Computed values

CuPt-ordered Ga2AsSb in R3m, on the lattice of Al2AsSb by PBE+D3 => lowest optical phonon at the zone centre (negative if imaginary) 39.33 cm⁻¹
spinel zinc gallate in No. 227 by PET-MAD-S 1.6 (machine-learned potential) => volume 10 Å³/atom
Pt2IrPd3Ge3 in No. 6 by PBEsol => volume 15 Å³/atom
ZnMn2Sr2Sb3 in No. 107 by PBEsol => magnetic moment 0.8 μB/atom
ZrSi5N8 in R-3m by PBEsol => lowest optical phonon at the zone centre (negative if imaginary) 94.29 cm⁻¹, mean electronic relative permittivity 6.544, long-wavelength refractive index (mean over directions) 2.558
ordered Ba0.5Sr0.5Ga4 in No. 12, +2% uniaxial strain along [100] by PET-MAD-S 1.6 (machine-learned potential) => volume 22 Å³/atom
ordered Sn0.1Si0.9 in No. 160 by PBEsol => density 2.898 g/cm³, mean distance to the nearest neighbour 2.369 Å, lattice constant a 3.913 Å, lattice constant c 48.16 Å, mean distance from the Sn site to its 4 nearest neighbours 2.520 Å
TiNaNBr in No. 160 by PBEsol => formation energy -1.1 eV/atom
MoSSe, ultrathin sheet, +1.6% uniaxial strain in its plane, at right angles to a shortest lattice vector by LDA (remark: doubtful) => electron affinity 4.6 eV
MnLiF3 in No. 148 by WC (remark: not the ground state) => magnetic moment 1.0 μB/atom
NaBiO3 in R3c by LDA => formation energy -1.4 eV/atom
GaInAsSb in R3m by PBE (remark: without LO-TO splitting) => highest zone-center phonon 229 cm-1
Y2PTe2Se in P-3m1 by MACE-MPA-0 (machine-learned potential) => lowest optical phonon at the zone centre (negative if imaginary) 57.86 cm⁻¹
silver aluminium sulfide (AgAlS2) in No. 156 by PET-MAD-S 1.6 (machine-learned potential) => formation energy -0.9 eV/atom
ordered Sn0.5Ge0.5Se, ultrathin sheet by PET-OMAD-S (machine-learned potential) => mean in-plane Young's modulus of the sheet 32.86 N/m
ZnPbS2 in No. 160 by GLLB-SC => theoretical band gap 2.0 eV